Calculated properties

We ran r2SCAN+rVV10 on the (100) surface of SrNiGe$_3$ in I4mm, No. 107 (4.3 Å film) and found that its surface formation energy is 1.00 J m⁻².
When the (100) surface of AlSnS$_2$ in I4/mcm, No. 140 (3.9 Å film) is calculated with r2SCAN+SOC, the surface formation energy is 0.23 J m⁻².
We ran DFT-LDA on the (100) surface of V$_4$NiGa in Cmmm, No. 65 (5.9 Å film) (remark: doubtful: it includes the strain energy of another functional's geometry) and found that its surface formation energy is 2.75 J m⁻².
We ran r2SCAN meta-GGA on the (11-20) surface of ordered BaPd$_3$Ga$_{0.5}$Al$_{0.5}$ in R-3, No. 148 (6.6 Å film) (remark: doubtful: it includes the strain energy of another functional's geometry) and found that its surface formation energy is 1.07 J m⁻².
We ran SevenNet-0 (machine-learned potential) on the (11-20) surface of MgLa2NbO6 in R-3 (11.4 Å film) and found that its surface formation energy is 0.72 J m⁻².
When the (11-20) surface of TiNb$_3$CN$_3$ in R3m, No. 160 (7.7 Å film) is calculated with HSE03 (remark: doubtful: it includes the strain energy of another functional's geometry), the surface formation energy is 2.61 J m⁻².
When the (11-20) surface of ordered Sn$_{0.25}$Ge$_{0.75}$Se$_{0.75}$Te$_{0.25}$ in R3m, No. 160 (8.1 Å film) is calculated with HSE06 hybrid DFT, the surface formation energy is 0.19 J m⁻².
When the (110) surface of TiAuCuIn in F-43m, No. 216 (6.8 Å film) is calculated with DFT (PBEsol), the surface formation energy is 1.34 J m⁻².
We ran DFT (PBEsol) on the (110) surface of Sr$_2$AgBi in Fm-3m, No. 225 (11.2 Å film) and found that its surface formation energy is 0.56 J m⁻².
We ran DFT (PBEsol) on the (100) surface of BaSn$_2$Ge$_2$ in I4/mmm, No. 139 (7.4 Å film) and found that its surface formation energy is 0.43 J m⁻².
We ran EAM (force field) on the (100) surface of Ni$_8$Cu$_3$ in C2/m, No. 12 (3.8 Å film) and found that its surface formation energy is 3.29 J m⁻².
We ran EAM (force field) on the (11-20) surface of NiCu$_3$ in P-6m2, No. 187 (3.7 Å film) and found that its surface formation energy is 2.48 J m⁻².